Calculated properties

Crystal	Case	Method	Result
the product complex of the gas-phase protolysis Pt(MeCp)(CH3)3 + HI → Pt(CH3)3I + MeCpH	singlet; MeCpH: 1-methylcyclopentadiene	ωB97X-D3(BJ)	ΔS(298 K, 1 bar) relative to separated reactants -154.4 J/(mol K); r(C–I) for the extra bond linking the two reactants 4.69 Å; Mayer bond order for the additional inter-reactant C-I bond 0.13; overall charge on the first reactant's atoms by Hirshfeld (stockholder) partitioning 0.31 e
association complex formed by YCl3 and Si2H6 in the gas phase before they exchange ligands to yield YHCl2 and SiH3SiH2Cl	multiplicity: singlet	ωB97X-D3(BJ)	ΔS(298 K, 1 bar) relative to separated reactants -146.3 J/(mol K); r(Y–Si) for the extra bond linking the two reactants 3.05 Å; Mayer bond order for the additional inter-reactant Y-Si bond 0.22; r(Y–H) for the extra bond linking the two reactants 2.42 Å; Mayer bond order for the additional inter-reactant Y-H bond 0.13; overall charge on the first reactant's atoms by Hirshfeld (stockholder) partitioning -0.20 e
encounter complex in the gas-phase protolytic reaction of SiBr4 with N2H4 yielding SiBr3NHNH2 and HBr	multiplicity: singlet	ωB97X-D3(BJ)	ΔS(298 K, 1 bar) relative to separated reactants -161.6 J/(mol K); overall charge on the first reactant's atoms by Hirshfeld (stockholder) partitioning -0.26 e
an intermediate of the gas-phase silylation Ir(EtCp)(cod) + SiH4 → Ir(SiH3)(cod) + EtCpH	singlet, whose only reacting bonds are the old Ir-C and the new Ir-Si; EtCpH: 1-ethylcyclopentadiene, cod: 1,5-cyclooctadiene	ωB97X-D3(BJ)	ΔS(298 K, 1 bar) relative to separated reactants -145.3 J/(mol K); r(Ir–H) for the extra bond linking the two reactants 1.59 Å; Mayer bond order for the additional inter-reactant Ir-H bond 0.81; overall charge on the first reactant's atoms by Hirshfeld (stockholder) partitioning 0.13 e
intermediate in the gas-phase exchange of ligands between NbI5 and AlH(CH3)2 to give NbHI4 and Al(CH3)2I	singlet, both breaking and forming bonds present	ωB97X-D3(BJ)	ΔS(298 K, 1 bar) relative to separated reactants -186.0 J/(mol K); r(Nb–Al) for the extra bond linking the two reactants 3.18 Å; Mayer bond order for the additional inter-reactant Nb-Al bond 0.21; overall charge on the first reactant's atoms by Hirshfeld (stockholder) partitioning 0.11 e
encounter complex in the gas-phase protolytic reaction of MoO2Br2 with H2O2 yielding MoO2(OOH)Br and HBr	multiplicity: singlet	ωB97X-D3(BJ)	ΔS(298 K, 1 bar) relative to separated reactants -153.8 J/(mol K); overall charge on the first reactant's atoms by Hirshfeld (stockholder) partitioning -0.07 e
the reactant complex of the gas-phase protolysis SiH2Cl2 + HN(CH3)2 → SiHCl2N(CH3)2 + H2	singlet	ωB97X-D3(BJ)	ΔS(298 K, 1 bar) relative to separated reactants -159.9 J/(mol K); overall charge on the first reactant's atoms by Hirshfeld (stockholder) partitioning -0.26 e
the reactant complex of the gas-phase protolysis ZrCl4 + CH3OH → Zr(CH3O)Cl3 + HCl	singlet	ωB97X-D3(BJ)	ΔS(298 K, 1 bar) relative to separated reactants -137.7 J/(mol K); overall charge on the first reactant's atoms by Hirshfeld (stockholder) partitioning -0.23 e
association complex formed by CuI and SiH2Cl2 in the gas phase before they exchange ligands to yield CuCl and SiH2ClI	multiplicity: singlet	ωB97X-D3(BJ)	ΔS(298 K, 1 bar) relative to separated reactants -136.2 J/(mol K); overall charge on the first reactant's atoms by Hirshfeld (stockholder) partitioning -0.15 e
Ga(C2H5)3···H pre-reaction complex for gas-phase abstraction leading to Ga(C2H4)(C2H5)2 + H2	multiplicity = 2	ωB97X-D3(BJ)	ΔS(298 K, 1 bar) relative to separated reactants -88.6 J/(mol K); r(Ga–H) for the extra bond linking the two reactants 1.59 Å; Mayer bond order for the additional inter-reactant Ga-H bond 0.95; overall charge on the first reactant's atoms by Hirshfeld (stockholder) partitioning 0.16 e; spin density summed over the first reactant's atoms 0.98
the product complex of the gas-phase reaction Si(CH3)3(NHSi(CH3)3) + Si(O)(OSiH3)3 → Si(CH2)(CH3)2(NHSi(CH3)3) + Si(OH)(OSiH3)3	doublet; second reactant: a molecular model of a non-bridging oxygen, which is an Si-O radical; surface modeled: silica	ωB97X-D3(BJ)	ΔS(298 K, 1 bar) relative to separated reactants -226.7 J/(mol K); overall charge on the first reactant's atoms by Hirshfeld (stockholder) partitioning 0.28 e; spin density summed over the first reactant's atoms 0.97
encounter complex in the gas-phase protolytic reaction of NbCl5 with HCOOH yielding Nb(HCOO)Cl4 and HCl	multiplicity: singlet	ωB97X-D3(BJ)	ΔS(298 K, 1 bar) relative to separated reactants -156.5 J/(mol K); overall charge on the first reactant's atoms by Hirshfeld (stockholder) partitioning -0.16 e
the reactant complex of the gas-phase reaction Hf(CH3O)(MeCp)2(CH3) + cyclo[OSiH2OSiH2] → Hf(OSiH2OSiH2OCH3)(MeCp)2(CH3)	singlet; second reactant: a molecular model of a siloxane ring of two Si; surface modeled: silica	ωB97X-D3(BJ)	ΔS(298 K, 1 bar) relative to separated reactants -202.5 J/(mol K); r(Hf–Si) for the extra bond linking the two reactants 3.05 Å; Mayer bond order for the additional inter-reactant Hf-Si bond 0.29; r(Hf–H) for the extra bond linking the two reactants 2.04 Å; Mayer bond order for the additional inter-reactant Hf-H bond 0.39; overall charge on the first reactant's atoms by Hirshfeld (stockholder) partitioning 0.25 e
the reactant complex of the gas-phase silylation AlH(CH3)2 + Si2Cl6 → Al(SiCl3)(CH3)2 + SiHCl3	singlet	ωB97X-D3(BJ)	ΔS(298 K, 1 bar) relative to separated reactants -157.0 J/(mol K); r(Al–Cl) for the extra bond linking the two reactants 2.51 Å; Mayer bond order for the additional inter-reactant Al-Cl bond 0.33; overall charge on the first reactant's atoms by Hirshfeld (stockholder) partitioning -0.13 e
reactant complex in the gas-phase reaction of NH3 with Si(O)(OSiH3)2 to give Si(OH)(NH2)(OSiH3)2	singlet; second reactant: a molecular model of a silanone, which is an Si=O; surface modeled: silica	ωB97X-D3(BJ)	ΔS(298 K, 1 bar) relative to separated reactants -146.1 J/(mol K); overall charge on the first reactant's atoms by Hirshfeld (stockholder) partitioning 0.43 e
post-reaction complex of the ligand exchange MoO2I2 + Si2H6 → MoH(O)2I + SiH3SiH2I in the gas phase	multiplicity: singlet	ωB97X-D3(BJ)	ΔS(298 K, 1 bar) relative to separated reactants -149.4 J/(mol K); overall charge on the first reactant's atoms by Hirshfeld (stockholder) partitioning -0.06 e
an intermediate of the gas-phase ligand exchange MoOF4 + AlH3 → MoH(O)F3 + AlH2F	singlet, with both the old and the new bonds	ωB97X-D3(BJ) (ωB97X-V for some structures)	ΔS(298 K, 1 bar) relative to separated reactants -138.6 J/(mol K)
post-reaction complex of the abstraction NbI5 + CH3 → NbI4 + CH3I in the gas phase	multiplicity = 2	ωB97X-D3(BJ)	ΔS(298 K, 1 bar) relative to separated reactants -131.4 J/(mol K); overall charge on the first reactant's atoms by Hirshfeld (stockholder) partitioning -0.07 e; spin density summed over the first reactant's atoms 1.00
the reactant complex of the gas-phase reaction Al(CH3CH(CH3)O)(CH3)2 + cyclo[CH2SiH2CH2SiH2] → Al(CH2SiH2CH2SiH2OCH(CH3)2)(CH3)2	singlet; second reactant: a molecular model of a carbosilane ring of two Si; surface modeled: a low-k organosilicate	ωB97X-D3(BJ)	ΔS(298 K, 1 bar) relative to separated reactants -189.7 J/(mol K); r(Al–H) for the extra bond linking the two reactants 1.98 Å; Mayer bond order for the additional inter-reactant Al-H bond 0.18; overall charge on the first reactant's atoms by Hirshfeld (stockholder) partitioning -0.09 e
intermediate in the gas-phase exchange of ligands between CuCl and BH3 to give CuH and BH2Cl	singlet, both breaking and forming bonds present	ωB97X-D3(BJ)	ΔS(298 K, 1 bar) relative to separated reactants -123.2 J/(mol K); r(Cu–B) for the extra bond linking the two reactants 2.23 Å; Mayer bond order for the additional inter-reactant Cu-B bond 0.28; overall charge on the first reactant's atoms by Hirshfeld (stockholder) partitioning 0.31 e
the reactant complex of the gas-phase abstraction Ga(CH3)3 + Cl → Ga(CH2)(CH3)2 + HCl	doublet	ωB97X-D3(BJ)	ΔS(298 K, 1 bar) relative to separated reactants -97.3 J/(mol K); r(Ga–Cl) for the extra bond linking the two reactants 2.19 Å; Mayer bond order for the additional inter-reactant Ga-Cl bond 1.00; overall charge on the first reactant's atoms by Hirshfeld (stockholder) partitioning 0.30 e; spin density summed over the first reactant's atoms 0.97
intermediate in the gas-phase exchange of ligands between TaBr5 and Al(CH3)3 to give Ta(CH3)Br4 and Al(CH3)2Br	singlet, both breaking and forming bonds present	ωB97X-D3(BJ)	ΔS(298 K, 1 bar) relative to separated reactants -190.0 J/(mol K); r(Ta–H) for the extra bond linking the two reactants 2.29 Å; Mayer bond order for the additional inter-reactant Ta-H bond 0.12; overall charge on the first reactant's atoms by Hirshfeld (stockholder) partitioning 0.04 e
reactant complex of the gas-phase reaction MoH2Cp2 + Si(OH)(NH2)3 → MoH2(OSi(NH2)3)Cp + CpH	singlet; second reactant: a molecular model of a silanol on nitride; surface modeled: silicon nitride	ωB97X-D3(BJ)	ΔS(298 K, 1 bar) relative to separated reactants -170.6 J/(mol K); overall charge on the first reactant's atoms by Hirshfeld (stockholder) partitioning 0.06 e
the product complex of the gas-phase ligand exchange MoOF4 + SiH(CH3)3 → MoH(O)F3 + SiF(CH3)3	singlet	ωB97X-D3(BJ)	ΔS(298 K, 1 bar) relative to separated reactants -140.2 J/(mol K); overall charge on the first reactant's atoms by Hirshfeld (stockholder) partitioning -0.18 e
the product complex of the gas-phase silylation MoO2F2 + SiH2Cl2 → MoO2(SiHCl2)F + HF	singlet	ωB97X-D3(BJ)	ΔS(298 K, 1 bar) relative to separated reactants -144.6 J/(mol K); overall charge on the first reactant's atoms by Hirshfeld (stockholder) partitioning -0.18 e
post-reaction complex of the ligand exchange Nb(CH3)3Cl2 + AlH3 → NbH(CH3)2Cl2 + AlH2(CH3) in the gas phase	multiplicity: singlet	ωB97X-D3(BJ)	ΔS(298 K, 1 bar) relative to separated reactants -146.1 J/(mol K); r(Nb–Al) for the extra bond linking the two reactants 2.95 Å; Mayer bond order for the additional inter-reactant Nb-Al bond 0.33; r(Nb–H) for the extra bond linking the two reactants 1.81 Å; Mayer bond order for the additional inter-reactant Nb-H bond 0.58; r(Cl–Al) for the extra bond linking the two reactants 2.25 Å
pre-reaction complex of the gas-phase ligand exchange Zn(CH3)2 + SiH3N(CH3)2 → Zn(N(CH3)2)(CH3) + SiH3CH3	multiplicity: singlet	ωB97X-D3(BJ)	ΔS(298 K, 1 bar) relative to separated reactants -159.3 J/(mol K); overall charge on the first reactant's atoms by Hirshfeld (stockholder) partitioning -0.13 e
the reactant complex of the gas-phase ligand exchange ZrCl4 + Zn(C2H5)2 → Zr(C2H5)Cl3 + Zn(C2H5)Cl	singlet	ωB97X-D3(BJ)	ΔS(298 K, 1 bar) relative to separated reactants -170.8 J/(mol K); r(Cl–Zn) for the extra bond linking the two reactants 2.77 Å; Mayer bond order for the additional inter-reactant Cl-Zn bond 0.15; overall charge on the first reactant's atoms by Hirshfeld (stockholder) partitioning -0.13 e
the product complex of the gas-phase ligand exchange WOCl4 + Zn(C2H5)2 → WO(C2H5)Cl3 + Zn(C2H5)Cl	singlet	ωB97X-D3(BJ)	ΔS(298 K, 1 bar) relative to separated reactants -176.7 J/(mol K); chlorine–zinc interatomic distance (shorter additional reactant–reactant bond) 2.44 Å; Mayer BO (Cl-Zn, shorter additional reactant–reactant bond) 0.38; length of the longer additional bond between the reactants (Cl-Zn) 2.59 Å; MBO(Cl–Zn) for the longer additional inter-reactant bond 0.25; overall charge on the first reactant's atoms by Hirshfeld (stockholder) partitioning -0.18 e
reactant complex of the gas-phase reaction Al(CH3CH(CH3)O)(CH3)2 + Si(OCH3)(OSiH3)3 → Al(CH3O)(CH3)2 + Si(OSiH3)3(OCH(CH3)2)	singlet; second reactant: a molecular model of a methoxy group; surface modeled: silica	ωB97X-D3(BJ)	ΔS(298 K, 1 bar) relative to separated reactants -261.1 J/(mol K); overall charge on the first reactant's atoms by Hirshfeld (stockholder) partitioning -0.18 e
post-reaction complex of the abstraction IrF6 + SiCl3 → IrF5 + SiCl3F in the gas phase	total spin 1	ωB97X-D3(BJ)	ΔS(298 K, 1 bar) relative to separated reactants -148.7 J/(mol K); r(Ir–Cl) for the extra bond linking the two reactants 2.41 Å; Mayer bond order for the additional inter-reactant Ir-Cl bond 0.45; overall charge on the first reactant's atoms by Hirshfeld (stockholder) partitioning -0.46 e; spin density summed over the first reactant's atoms 1.99
the reactant complex of the gas-phase abstraction Ir(MeCp)(chd) + NH2 → Ir(cyclo[C(CH2)CHCHCHCH])(chd) + NH3	doublet; chd: 1,3-cyclohexadiene	ωB97X-D3(BJ)	ΔS(298 K, 1 bar) relative to separated reactants -115.7 J/(mol K); overall charge on the first reactant's atoms by Hirshfeld (stockholder) partitioning 0.02 e; spin density summed over the first reactant's atoms 0.01